An O atom (of a hydroxyl; neighbours Ga at 1.88 Å (which has 5 O), Zn at 2.02 Å (4 O); H at 0.994 Å; 0.99 Å from the defect) at interstitial H (charge +1; as a hydroxyl; nearest metals Zn at 2.2 Å, Ga at 2.3 Å, Zn at 2.4 Å, Zn at 2.6 Å and Ga at 2.6 Å) in amorphous Ga-Zn oxide (Ga:Zn = 1:1) was studied in r2SCAN ΔSCF (remark: a learned potential made the glass; without the cell's charged background, about 0.2 eV higher per unit of positive charge), where its O 1s XPS binding energy shift vs. the mean over O atoms in the defect-free film equals 0.77 eV.

Within r2SCAN ΔSCF on r2SCAN+rVV10 geometries, a Ru atom (bonded to 4 O, and to N of the surface) of intact adsorbed RuO4 on distorted, bare (100) slab of cubic TaN (coverage 0.65 per nm²) (remark: its lab check passed, but had no case like this; the thin slab distorts; the surface is metastable, as it has a lower form; partly dissociated, with a bond stretched by over 18%; may be in another magnetic state; the slab is probably too thin, so it may be 0.4 eV off; its calibration, in a metal, may not carry over; a bond of the surface opens; less sure for a transition metal in a compound) is found to have a Ru 3d5/2 binding energy (referenced to the Fermi level, calibrated to one measured line) of 279.59 eV.

Within r2SCAN on r2SCAN+rVV10 geometries, a Ti atom (bonded to 4 I, and to Ru of the surface) of intact adsorbed TiI4 on adsorbate-free Ru (0001) facet (coverage 0.99 per nm²) (remark: partly dissociated, with a bond stretched by over 18%; at best metastable, as a reacted form is lower) is found to have a Q$_{Bader}$ of Ti (ground state) of 1.39 e, a Bader charge of Ti with the core hole (hole charge included) of 1.04 e and a core-hole-induced increase in the adsorbate's Bader electron count (overestimates CT) of 1.21.

The reaction AsH* → As* + H* (decomposition of an adsorbed fragment; the group's H moves to a surface Ge atom that is bonded to its site) bridging neighbouring atoms of two dimers in one row (Ge and Ge) on otherwise clean Si(001)-(2×1) surface whose top layer is Ge (2.36 nm² cell) was studied in HSE06-D3(BJ)//r2SCAN+rVV10 (remark: its k-points omit Γ, so the gap may be too wide), where its computed thin-slab band gap including surface states before the reaction equals 1.09 eV, its slab HOMO energy vs. vacuum before reaction equals -5.33 eV, its lowest unoccupied energy level of the starting slab with respect to vacuum equals -4.25 eV and its computed E$_{gap}$ (thin slab, incl. surface states, TS) equals 0.78 eV.

CH$_3$N(CH$_3$)CH$_2$C(CH$_3$)O adsorbed on Al/Cu-terminated η2-CuAl(001) (axes b < c < a) was studied in r2SCAN+rVV10//rev-vdW-DF2 (remark: the same calculation in rev-vdW-DF2 missed its lab check on binding energies), where its ΔG of adsorption at 200 °C and a pressure of 10 Pa, harmonic adsorbate model equals -1.31 eV, its ΔG of adsorption at 300 °C and a pressure of 10 Pa, harmonic adsorbate model equals -0.98 eV and its ΔG of adsorption at 400 °C and a pressure of 10 Pa, harmonic adsorbate model equals -0.66 eV.

A H$_{\mathrm{i}}$-O$_{\mathrm{i}}$ pair in ferroelectric orthorhombic HfO$_2$ (charge -1, at a 3-fold site of O, C1 symmetry, atom: the defect's H, with 1 O and 2 Hf as neighbours) was studied in r2SCAN, where its Einstein frequency along the stiffest axis (all other atoms fixed) equals 3186 cm⁻¹, its Einstein wavenumber along the intermediate principal axis (all other atoms fixed) equals 1086 cm⁻¹ and its Einstein-oscillator wavenumber ν̃_E for one atom vibrating along its axis of smallest force constant in an otherwise rigid lattice equals 877 cm⁻¹.

O interstitial near the amorphous HfO$_2$/amorphous In$_3$GaZn$_2$O$_8$ interface (5.1 Å into the amorphous HfO2 from interface 1, bonded to 2 Hf + 1 O at charge 0, bonded to 3 Hf at charge -2, Fermi level at the VBM of amorphous In3GaZn2O8, against O2 molecules) was studied in r2SCAN (remark: one site in one model; not checked against measurements), where its formation energy for a defect charge of 0 equals 0.61 eV and its formation energy for a defect charge of -2 equals 1.07 eV.

amorphous gallium zinc oxide (1:2 Ga:Zn) with one O replaced by N (at an O site originally bonded to Ga at 1.77 Å, Zn at 1.90 Å, Zn at 1.96 Å) was studied in HSE06 (relaxed in HSE06) (remark: a learned potential made the glass; not checked against measurements, and a related check on crystals missed; one site in one model), where its defect correlation energy U_eff equals 0.11 eV.

Within HSE06-D3(BJ)//r2SCAN+rVV10, the reaction Hf(hfac)3* + F* → Hf vacancy + HfF(hfac)3(g) at a top Hf atom (originally bonded to 6 F; already out on the surface, 6.3 Å from its lattice site) on m-HfO$_2$($\bar{1}$11) fluorinated to 18.3 F per nm² (in a rebuilt form of the surface, 1.31 nm² cell) (remark: not checked against measurements; crowded by its periodic images; the surface has many rebuilt forms, and lower ones may exist; the surface is metastable, as it has a lower form) is found to have an energy required for desorption of the etch product of 2.58 eV.

An ordered monolayer of the phosphonic acid C12H27O3P (R-PO(OH)2 → RPO3H* + ½ H2, R = dodecyl) on bare Ti(0001) (4.49 molecules per nm², 1 per cell) was studied in BEEF-vdW on rev-vdW-DF2 geometries (remark: this kind of calculation missed its lab check; r2SCAN+rVV10's magnetism here may be an artefact; such changes were mostly too negative; without spin, though the layer may be magnetic), where its work-function modification Δϕ due to the coating equals -2.03 eV.

Within TASK, N-vacancy defect near the interface between Al$_2$SiO$_5$ and GaN(0001) (1.5 Å into the GaN from interface 1, the Ga face, (0001), of GaN against Al2SiO5) (remark: one site in one model; shallow levels aren't counted; the defect moves or rebonds away from this site; includes a wider rearrangement of the stack) is found to have a preferred charge state in the p-type limit (Fermi level at the GaN VBM) of 3 e and a lowest-energy charge state with the Fermi level at the GaN CBM of -1 e.

Within PBEsol, a (110) BaTiO$_3$/CaTiO$_3$ perovskite SL (1 and 1 cation planes in turn, stress-free, space group Amm2, pseudocubic axes a ≤ b) (remark: the same calculation in r2SCAN+rVV10 missed its lab check; functionals give different forms of the perovskite cell; the cell is polar, so this may be a frozen ferroelectric's response) is found to have a soft-mode wavenumber along a of 210 cm⁻¹, a polar soft-mode frequency ω$_{SM}$ along b of 194 cm⁻¹, a polar soft-mode frequency ω$_{SM}$ along c of 157 cm⁻¹, a ratio of the soft-mode dielectric strength to the ionic permittivity along a of 0.35, a soft-mode fraction of the ionic dielectric constant along b of 0.57 and a soft-mode fraction of the ionic dielectric constant along c of 0.10.